Computed values

Crystal  Symmetry  Functional  Result
ScRuRhAl  F-43m, No. 216  r2SCAN meta-GGA  n(Al 3p) per atom summed over filled states 2.1; occupied Al 3p band center relative to the Fermi level -3.09 eV
PtCu2Zn  Pmmn, No. 59  r2SCAN meta-GGA  n(Pt 5d) per atom summed over filled states 9.3; occupied Pt 5d band center relative to the Fermi level -3.40 eV; n(Cu 3d) per atom summed over filled states 9.8; occupied Cu 3d band center relative to the Fermi level -2.84 eV; n(Zn 3d) per atom summed over filled states 10; occupied Zn 3d band center relative to the Fermi level -7.52 eV
ZrRh2In2  P-3m1, No. 164  r2SCAN meta-GGA  n(In 5p) per atom summed over filled states 2.1; occupied In 5p band center relative to the Fermi level -3.00 eV
CsCuRhF6  Imma, No. 74  r²SCAN+U  n(F 2p) per atom summed over filled states 5.6; barycentre of the filled part of the F 2p band referenced to the valence band edge Ev -4.45 eV
InAlTe3  Cc, No. 9  r²SCAN+rVV10  n(In 5s) per atom summed over filled states 1.1; barycentre of the filled part of the In 5s band referenced to the valence band edge Ev -6.08 eV; n(In 5p) per atom summed over filled states 1.7; n(Al 3p) per atom summed over filled states 1.8; n(Te 5s) per atom summed over filled states 1.7; barycentre of the filled part of the Te 5s band referenced to the valence band edge Ev -10.97 eV
Pd4Ag3Au  I4/mmm, No. 139  r2SCAN meta-GGA  n(Pd 4d) per atom summed over filled states 9.5; occupied Pd 4d band center relative to the Fermi level -1.98 eV; n(Ag 4d) per atom summed over filled states 9.8; occupied Ag 4d band center relative to the Fermi level -4.27 eV; n(Au 5d) per atom summed over filled states 9.7; occupied Au 5d band center relative to the Fermi level -3.99 eV
YbCu2  Imma, No. 74  r2SCAN meta-GGA  n(Yb 5d) per atom summed over filled states 2.1; occupied Yb 5d band center relative to the Fermi level -2.85 eV; n(Yb 4f) per atom summed over filled states 13.7; occupied Yb 4f band center relative to the Fermi level -0.35 eV; n(Cu 3d) per atom summed over filled states 9.7; occupied Cu 3d band center relative to the Fermi level -3.15 eV
Cu12Al3Ge  P4/mmm, No. 123  r2SCAN meta-GGA  n(Cu 3d) per atom summed over filled states 9.7; occupied Cu 3d band center relative to the Fermi level -3.51 eV; n(Al 3p) per atom summed over filled states 2.7; occupied Al 3p band center relative to the Fermi level -4.14 eV; n(Ge 4s) per atom summed over filled states 1.6; occupied Ge 4s band center relative to the Fermi level -9.17 eV
Rb3Ca2Br7  I4/mmm, No. 139  r²SCAN+rVV10  n(Rb 4p) per atom summed over filled states 6.0; barycentre of the filled part of the Rb 4p band referenced to the valence band edge Ev -9.37 eV; n(Br 4p) per atom summed over filled states 5.8; barycentre of the filled part of the Br 4p band referenced to the valence band edge Ev -1.08 eV
La2PtGa2  C2/m, No. 12  r2SCAN meta-GGA  n(Ga 4s) per atom summed over filled states 1.2; occupied Ga 4s band center relative to the Fermi level -6.19 eV; n(Ga 4p) per atom summed over filled states 2.2; occupied Ga 4p band center relative to the Fermi level -1.87 eV
LaNiRh2Ga4  R-3m, No. 166  r2SCAN meta-GGA  n(La 5d) per atom summed over filled states 2.1; occupied La 5d band center relative to the Fermi level -2.02 eV; n(La 4f) per atom summed over filled states 0.1; occupied La 4f band center relative to the Fermi level -1.38 eV; n(Ni 3d) per atom summed over filled states 8.9; occupied Ni 3d band center relative to the Fermi level -2.12 eV
Pd5AuAs2  Immm, No. 71  r2SCAN meta-GGA  n(Pd 4d) per atom summed over filled states 9.2; occupied Pd 4d band center relative to the Fermi level -3.05 eV; n(Au 5d) per atom summed over filled states 9.8; occupied Au 5d band center relative to the Fermi level -3.79 eV; n(As 4s) per atom summed over filled states 1.6; occupied As 4s band center relative to the Fermi level -12.02 eV
Pd6PtBi2  C2/m  r2SCAN meta-GGA  n(Bi 6p) per atom summed over filled states 3.0; occupied Bi 6p band center relative to the Fermi level -4.37 eV
Sc6TiIn5  Cmmm, No. 65  r2SCAN meta-GGA  n(Sc 3d) per atom summed over filled states 1.9; occupied Sc 3d band center relative to the Fermi level -1.51 eV; n(Ti 3d) per atom summed over filled states 2.9; occupied Ti 3d band center relative to the Fermi level -1.09 eV; n(In 5s) per atom summed over filled states 1.2; occupied In 5s band center relative to the Fermi level -6.00 eV
Ba2RhCu  P63/mmc, No. 194  r²SCAN+rVV10  n(Ba 5p) per atom summed over filled states 6.0; occupied Ba 5p band center relative to the Fermi level -13.87 eV; n(Rh 4d) per atom summed over filled states 8.9; occupied Rh 4d band center relative to the Fermi level -1.75 eV; n(Cu 3d) per atom summed over filled states 9.8; occupied Cu 3d band center relative to the Fermi level -2.81 eV
Nd6N3S4Cl  Pnma  r2SCAN meta-GGA  n(Cl 3p) per atom summed over filled states 5.4; barycentre of the filled part of the Cl 3p band referenced to the valence band edge Ev -5.10 eV